First-principles data

AsGa4InSb4 (space group Imm2), (100) surface plane, 8.7 Å thick; HISS+SOC; IP 5.17 eV